DFT results

BaCo2Si2 (barium cobalt silicide) in I4/mmm, gallium substituting for silicon, 1 of 10 replaced by HSE06 -> substitution energy E_sub 0.7 eV
CaBe2Ge2-type ThCo2P2, bismuth substituting for phosphorus (4-fold site), 1 of 12 replaced by vdW-DF2 -> substitution energy E_sub 3.6 eV
MgCd4Te5 (magnesium cadmium telluride) in R3m, sulfur substituting for tellurium (site 5 of 5), 1 of 20 replaced by MACE-MPA-0 (machine-learned potential) -> substitution energy E_sub -0.3 eV
intermetallic Ti2Nb4Co7 in R3m, tantalum substituting for titanium (15-fold site), 1 of 8 replaced by PBEsol -> substitution energy E_sub 0.1 eV
CaGe2O5 in Pbam, Se substituting for Ge (6-fold site), 1 in 8 by HSE06 -> substitution energy E_sub 4.7 eV
intermetallic Hf4NiSn in P4/mcc, germanium substituting for tin, 1 of 4 replaced by HSE06 -> substitution energy E_sub -1.0 eV
La3Au3Sb4 in I-43d, P substituting for Sb, 1 in 16 by vdW-DF (remark: doubtful: it includes the strain energy of another functional's geometry) -> substitution energy E_sub 0.4 eV
PbSe2 (lead selenide) in I4/mcm, hafnium substituting for lead, 1 of 8 replaced by optB88-vdW (remark: doubtful) -> substitution energy E_sub -1.1 eV
Cd2Zn4S3Se3 in Pm, Sb substituting for Se (site 2 of 3), 1 in 6 by LDA (remark: doubtful: it includes the strain energy of another functional's geometry) -> substitution energy E_sub 2.2 eV
ZrSe3 (zirconium selenide) in P21/m, silicon substituting for selenium (site 2 of 3), 1 of 24 replaced by rVV10 -> substitution energy E_sub 1.3 eV
intermetallic CaLaRu2Sn2 in P4mm, gallium substituting for tin (site 2 of 2), 1 of 8 replaced by PBEsol -> substitution energy E_sub 0.1 eV
PtN2 in Pa-3, Au substituting for Pt, 1 in 8 by r2SCAN (remark: doubtful) -> substitution energy E_sub 3.0 eV
TiNbMo2 in P4/mmm, Ag substituting for Mo, 1 in 16 by r2SCAN (remark: doubtful) -> substitution energy E_sub 0.3 eV
HfSnPtS6 (hafnium tin platinum sulfide), bismuth substituting for platinum in a sheet, 1 of 4 replaced by HSE06 -> substitution energy E_sub 1.6 eV
Pb5CdS6 (lead cadmium sulfide) in C2/m, indium substituting for lead (site 3 of 3), 1 of 15 replaced by BEEF-vdW (remark: doubtful) -> substitution energy E_sub 0.6 eV
Y4ZnC2Bi in P-6m2, zirconium substituting for yttrium (site 2 of 2), 1 of 16 replaced by SCAN+rVV10 (remark: doubtful: it includes the strain energy of another functional's geometry) -> substitution energy E_sub -0.6 eV
ScAlN2 (scandium aluminum nitride) in R3m, carbon substituting for nitrogen (next to 4 Sc), 1 of 16 replaced by r2SCAN -> substitution energy E_sub 4.9 eV
A15 Nb3Ge, tantalum substituting for germanium, 1 of 8 replaced by PBEsol -> substitution energy E_sub 0.6 eV
Au4Ag5InSn2 in P3m1, Zn substituting for Sn (site 1 of 2), 1 in 8 by WC (remark: doubtful: it includes the strain energy of another functional's geometry) -> substitution energy E_sub -0.5 eV
Rb2K2HgP2 (rubidium potassium mercury phosphide) in R-3m, sulfur substituting for phosphorus, 1 of 8 replaced by r2SCAN -> substitution energy E_sub -0.7 eV
NiAl2O4 (nickel aluminum oxide) in I41/amd, beryllium substituting for aluminum, 1 of 8 replaced by r2SCAN -> substitution energy E_sub 2.5 eV
MgZnMo2N4 in P-3m1, C substituting for N (next to 3 Mg and 3 Mo), 1 in 16 by optB88-vdW (remark: doubtful: it includes the strain energy of another functional's geometry) -> substitution energy E_sub 2.6 eV
intermetallic IrCuIn4 in Fmmm, silver substituting for copper, 1 of 4 replaced by r2SCAN (remark: doubtful: it includes the strain energy of another functional's geometry) -> substitution energy E_sub 0.0 eV
Y5ZrN6 (yttrium zirconium nitride) in C2/m, oxygen substituting for nitrogen (site 1 of 2), 1 of 18 replaced by HSE06 -> substitution energy E_sub -2.5 eV
intermetallic RuCu3Al4 in P4/mmm, gallium substituting for aluminum, 1 of 16 replaced by PBEsol -> substitution energy E_sub 0.5 eV
HfTa2Nb3N6 (hafnium tantalum niobium nitride) in P-6m2, oxygen substituting for nitrogen (next to 6 Nb), 1 of 24 replaced by MACE-MPA-0 (machine-learned potential) -> substitution energy E_sub -0.2 eV
Cd3Zn2S3Te2 in Cm, mercury substituting for cadmium (site 2 of 3), 1 of 9 replaced by PET-OMat-S (machine-learned potential) -> substitution energy E_sub 0.9 eV
ZrTa3Ir4Si4 (zirconium tantalum iridium silicide) in Pm, molybdenum substituting for tantalum (next to 6 Ir, 5 Si and 4 Ta), 1 of 6 replaced by MACE-MPA-0 (machine-learned potential) -> substitution energy E_sub 0.7 eV
TiS in P63/mmc, F substituting for S, 1 in 18 by HSE06 -> substitution energy E_sub 0.2 eV
intermetallic Ga3Bi in P4mm, antimony substituting for bismuth, 1 of 8 replaced by optB88-vdW (remark: doubtful: it includes the strain energy of another functional's geometry) -> substitution energy E_sub 0.0 eV
InSbSe2 in R-3m, arsenic substituting for selenium, 1 of 14 replaced by r2SCAN -> substitution energy E_sub 0.6 eV
AgCuCdGeSe4 in I-4, Au substituting for Ag, 1 in 4 by r²SCAN+rVV10 -> substitution energy E_sub 0.6 eV